Computed values

Calculations on trigonal rhodium telluride Rh5Te8 (No. 164) with r2SCAN yield a unscreened plasma energy of free electrons of 2.95 eV, a least unscreened plasma energy over polarisations of 2.69 eV, a lowest plasmon of 18.79 eV, a plasmonic quality −ε1/ε2 at 633 nm of 0.09, a sunlight absorbed by an opaque piece of 43 % and a daylight through a 10 nm film of 27 %.
Calculations on tetragonal Sc-Zr-Au-In compound ScZrAuIn (No. 99) with r2SCAN yield a unscreened plasma energy of free electrons of 4.04 eV, a least unscreened plasma energy over polarisations of 3.93 eV, a lowest plasmon of 13.10 eV, a plasmonic quality −ε1/ε2 at 633 nm of 0.00, a sunlight absorbed by an opaque piece of 44 % and a daylight through a 10 nm film of 33 %.
Calculations on SrMg4 (I4/m) with r2SCAN yield a unscreened plasma energy of free electrons of 4.83 eV, a least unscreened plasma energy over polarisations of 4.61 eV, a lowest plasmon of 9.89 eV, a plasmonic quality −ε1/ε2 at 633 nm of 1.7, a sunlight absorbed by an opaque piece of 22 % and a daylight through a 10 nm film of 31 %.
Calculations on Sr2Pd3As3 (Immm) with r2SCAN yield a unscreened plasma energy of free electrons of 3.31 eV, a least unscreened plasma energy over polarisations of 2.59 eV, a lowest plasmon of 13.71 eV, a sunlight absorbed by an opaque piece of 53 %, a daylight through a 10 nm film of 41 % and a width of hyperbolic range of 0.00 eV.
With r2SCAN, we obtain for LaYPd2 (P21/m) a unscreened plasma energy of free electrons of 3.84 eV, a least unscreened plasma energy over polarisations of 2.96 eV, a lowest plasmon of 10.99 eV, a sunlight absorbed by an opaque piece of 45 %, a daylight through a 10 nm film of 31 % and a width of hyperbolic range of 0.00 eV.
Calculations on orthorhombic La-Pt-Sn compound La2Pt8Sn (No. 38) with r2SCAN yield a unscreened plasma energy of free electrons of 3.56 eV, a least unscreened plasma energy over polarisations of 2.83 eV, a lowest plasmon of 11.96 eV, a plasmonic quality −ε1/ε2 at 633 nm of 0.21, a sunlight absorbed by an opaque piece of 39 % and a daylight through a 10 nm film of 24 %.
With r2SCAN, we obtain for monoclinic La-Pt-Au compound LaPtAu (No. 12) a unscreened plasma energy of free electrons of 3.87 eV, a least unscreened plasma energy over polarisations of 3.25 eV, a lowest plasmon of 10.88 eV, a sunlight absorbed by an opaque piece of 48 %, a daylight through a 10 nm film of 30 % and a width of hyperbolic range of 0.00 eV.
With r2SCAN, we obtain for hexagonal La-Co-Al compound LaCo2Al (No. 194) a unscreened plasma energy of free electrons of 3.83 eV, a least unscreened plasma energy over polarisations of 3.20 eV, a lowest plasmon of 12.54 eV, a plasmonic quality −ε1/ε2 at 633 nm of 0.40, a sunlight absorbed by an opaque piece of 41 % and a daylight through a 10 nm film of 32 %.